Computed values

the gas-phase dissociation YH(NHMe)2 → Y(NHMe)2 + H was studied in r2SCAN-D4//ωB97X-D3(BJ) (remark: not checked against measurements), where its bond dissociation energy at 0 K equals 2.95 eV. an isolated pair of neutral Na and Ga atoms (lowest electronic state found, spin-unrestricted) was studied in scalar-relativistic r2SCAN, where its expectation value of S² (0.45 Å apart) equals 2.01, its expectation value of S² (0.5 Å apart) equals 2.01, its expectation value of S² (0.6 Å apart) equals 0.00, its expectation value of S² (0.7 Å apart) equals 6.00, its expectation value of S² (0.8 Å apart) equals 2.04 and its expectation value of S² (0.9 Å apart) equals 2.02. Within hybrid DFT (HSE06), the point defect S_O in m-HfO2 (charge +1, spin 1/2, on the O site with 3 Hf at a mean 2.08 Å, about C1 symmetry, nucleus: O with 4 Hf at 2.13 to 2.29 Å, 2.92 Å from the atom with the most spin) (remark: this charge is never the stable one) is found to have an isotropic ¹⁷O hyperfine coupling a of -6.39 MHz, an axial ¹⁷O hyperfine coupling b (A∥ = a + 2b) of -2.38 MHz, a quadrupole coupling eQVzz/h of ¹⁷O of -0.91 MHz, a field-gradient asymmetry η of 0.68, a net spin on the atom (in its Voronoi cell) of 0.014 electrons and a net s spin on the atom (in its PAW sphere) of 0.001 electrons. Within DFT (PBEsol), a single Ru adatom on Cu(100) with Pt in a quarter of its top layer (remark: not checked against measurements; the adatom is metastable, as it's lower once it enters or rearranges the surface; the added element's arrangement is assumed) is found to have a hopping diffusion barrier in the easiest direction of 0.952 eV and a barrier for exchange with a surface atom of 0.719 eV. Within DD-RSH-CAM, the point defect Ni_Cd in wurtzite CdS is found to have a distance from the Ni atom to its nearest neighbour, S (charge 0) of 2.38 Å and a displacement of the Ni atom from the lattice site (charge 0) of 0.06 Å. An O atom (bonded to N, and to Ru of the surface) of intact adsorbed Co(CO)3(NO) on clean RuAl(110) (1.00 nm⁻² coverage) was studied in r2SCAN+rVV10 (remark: at best metastable, as a reacted form is lower), where its bond length O-N equals 1.29 Å, its bond length O-Ru (to the surface) equals 2.13 Å and its height above the adsorbate-free surface's top heavy atom equals 2.1 Å. Within r2SCAN+rVV10, a free-standing (111) slab of monoclinic (P21/c) Hf0.5Zr0.5O2 with 5 cation layers (alternating Hf and Zr planes, 1 H2O adsorbed per 49 Å² cell on each surface) (remark: not checked against measurements; sensitive to the arrangement of H) is found to have a mean bond length in cation layer 1 (counted from the face with the higher vacuum level) of 2.120 Å, a mean bond length in cation layer 2 (counted from the face with the higher vacuum level) of 2.128 Å, a mean bond length in cation layer 3 (counted from the face with the higher vacuum level) of 2.132 Å, a mean bond length in cation layer 4 (counted from the face with the higher vacuum level) of 2.129 Å and a mean bond length in cation layer 5 (counted from the face with the higher vacuum level) of 2.118 Å. The V_O-Zn_Ga complex in InGaZnO4 in P2/m, monoclinic (Ga and Zn ordered in rows, charge -1, on the O site with 2 Ga at 1.88 to 2.15 Å and 2 Zn at 1.97 Å, atom: Zn with 4 O at 2.04 to 2.21 Å, part of the defect) was studied in DFT (r2SCAN), where its Bader charge of Zn (ground state) equals 1.05 e and its change in the Bader charge of Zn (from the perfect crystal) equals -0.28 e. Bi substituting for S in free-standing monolayer 1T-HfS2 was studied in r2SCAN+rVV10+SOC (remark: its spin or shape changed in this method; such values missed their lab check), where its transition level above valence band (+2/+1) equals 0.24 eV, its transition level below conduction band (+2/+1) equals 1.32 eV, its transition level relative to the vacuum level (+2/+1) equals -6.40 eV, its transition level above valence band (+1/0) equals 0.97 eV, its transition level below conduction band (+1/0) equals 0.59 eV and its transition level relative to the vacuum level (+1/0) equals -5.67 eV. Within HSE06-D3(BJ)//r2SCAN+rVV10, the reaction N-H* + SiH(NMe2)3 → N-Si(NMe2)3* + H2 (SiH(NMe2)3 = tris(dimethylamino)silane) on a-Si3N4 with 4.3 NH2/nm² and 4.3 NH/nm² (cell footprint 1.16 nm²) (remark: r2SCAN+rVV10 missed its lab check on barriers; its edge-sharing tetrahedra may be unusually reactive; one patch of a glass that a learned potential made; the slab has a lower form) is found to have a transition-state energy (relative to the separated reactants) of 0.98 eV. Within ωB97M-V/SMD//B3LYP-D4, the solution-phase reaction Si(NH2)2(SiH3)(NHSiH3) + H3PO4 → SiH3(NH2) + Si(NH2)2(SiH3)(OP(O)(OH)2) with water as the solvent (solutes in molecular (undissociated) form, 1 M in pure water, implicit solvation only) (remark: checked against only a few measurements) is found to have a Gibbs energy of reaction at 25 °C of -61.3 kJ/mol and an electronic energy of reaction of -74.2 kJ/mol. Within PW6B95-D3(BJ)//ωB97X-D3(BJ), the product complex for the gas-phase ligand-exchange reaction WOF4 + Zn(C2H5)2 → WO(C2H5)F3 + Zn(C2H5)F (singlet state) (remark: not checked against measurements) is found to have an enthalpy at 298 K relative to the separated reactants of -92.4 kJ/mol. the gas-phase reaction Cu(dmap) + H2O → Cu(OH) + Hdmap (dmap: 1-dimethylamino-2-propoxo) was studied in transition-state theory on r2SCAN-D4//PBE0-D3(BJ) (remark: not checked against measurements; the saddle lies below the separated products; the reactants first form a complex; the barrier from the reactants' complex may be much higher), where its log10 of the rate per molecule in s⁻¹ under 100 Pa of the co-reactant (200 °C) equals 2.7, its log10 of the rate per molecule in s⁻¹ under 100 Pa of the co-reactant (300 °C) equals 3.6 and its log10 of the rate per molecule in s⁻¹ under 100 Pa of the co-reactant (400 °C) equals 4.2. The point defect Mg_i in Si (overall spin moment 1 μB when the defect charge is +1, 0 μB when it is 0) was studied in HISS (remark: depends on the cell's size; this method missed its lab check), where its transition level above valence band (+1/0) equals 1.38 eV and its transition level below conduction band (+1/0) equals 0.03 eV. Experimentally, Si (Fd-3m) has a defect level below the conduction band of 0.1075 eV (for Mg, donor, interstitial Mg(0)) and a defect level below the conduction band of 0.2565 eV (for Mg, donor, interstitial Mg(+)). AlHCl2 adsorbed on the Co(0001) surface was studied in rev-vdW-DF2 (remark: this method missed its lab check; a bond is so stretched that an adsorbate may be little more than its pieces; some starts fell apart, so it may be short-lived), where its adsorption energy (negative if bound) equals -1.81 eV and its formation energy (against Al(s), HCl(g) and H2(g)) equals -3.48 eV. Pca2_1 Hf0.5Zr0.5O2:(La,Gd) with 3.12% La and 3.12% Gd on the cation sublattice and 1.56% charge-compensating V_O on the O sublattice (cell and ions relaxed to zero stress, single Hf15Zr15LaGdO63 SQS cell) was studied in DFT (PBEsol) (remark: not checked against measurements), where its mean optical permittivity equals 5.29. the [Hf(C6H5O7)(OH)3]²⁻ anion in water (octahedral, singlet, ligand bound by 1 alcohol OH and 2 carboxyl O, protonated at coordinated alcohol O; ligand, in any protonation state: citrate) was studied in B3LYP-D4/C-PCM with 12 explicit outer waters, where its mean bond length from Hf to the ligand's carboxyl O equals 2.194 Å, its mean bond length from Hf to the ligand's alcohol OH equals 2.303 Å, its mean bond length from Hf to hydroxide equals 2.018 Å, its number of hydrogen bonds donated to the outer waters equals 1 and its number of hydrogen bonds accepted from the outer waters equals 11. SiH2Cl2 adsorbed on bare GaAs(110) (coverage 0.74 per nm², intact) was studied in RPBE-D3//r2SCAN+rVV10 (remark: the same calculation in r2SCAN+rVV10 missed its lab check; at best metastable, as a reacted form is lower in r2SCAN+rVV10), where its adsorption energy (negative if bound) equals -0.42 eV. the unimolecular decomposition of ZrCl(NH2)2(g) to Zr(NH2)2(g) and Cl(g) was studied in r2SCAN-D4//ωB97X-D3(BJ) (remark: not checked against measurements; a ground state's spin is unsure), where its bond dissociation energy at 0 K equals 5.55 eV. the gas-phase dissociative ionization e⁻ + SnCl2(OiPr) → SnCl(OiPr)⁺ + Cl + 2 e⁻ was studied in B2GP-PLYP-D3(BJ)//ωB97X-D3(BJ) (remark: not checked against measurements), where its thermochemical threshold energy at 0 K equals 10.90 eV. the gas-phase electron-impact dissociative ionization GeCl2Br + e⁻ → Br⁺ + GeCl2 + 2e⁻ was studied in ωB97M-V//ωB97X-D3(BJ) (remark: not checked against measurements), where its thermochemical threshold energy at 0 K equals 12.97 eV. Within PBEsol on HSE06 geometries, Ge on Si's site next to interstitial O in alpha-quartz SiO2 in P3221 (charge -1, spin 1/2, about C1 symmetry, nucleus: O with 2 Si at 1.60 to 1.61 Å, 2.76 Å from the atom with the most spin) is found to have an isotropic ¹⁷O hyperfine coupling a of -5.87 MHz, an axial ¹⁷O hyperfine coupling b (A∥ = a + 2b) of -1.93 MHz, a quadrupole coupling eQVzz/h of ¹⁷O of -5.38 MHz and a net spin on the atom (in its Voronoi cell) of 0.012 electrons. Within ωB97X-D3(BJ), gaseous Al(OH2) (name: aquaaluminium) (remark: a structure keeps a stray imaginary mode; the neutral has a lower form) is found to have a Al-O distance of 2.220 Å. the aqueous conversion of [Al(C2H7O7P2)(H2O)4]²⁺ (octahedral, singlet, ligand bound by 2 phosphoryl O, protonated at alcohol O and phosphoryl O ×3) to [Al(C2H7O7P2)(H2O)5]²⁺ (octahedral, singlet, ligand bound by 1 phosphoryl O, protonated at alcohol O and phosphoryl O ×3) (balanced by liquid water; ligand, in any protonation state: 1-hydroxyethane-1,1-diphosphonate) was studied in ωB97M-V/SMD//B3LYP-D4 with no outer waters (remark: not checked against measurements), where its standard Gibbs energy change at 25 °C equals 0.7 kJ/mol.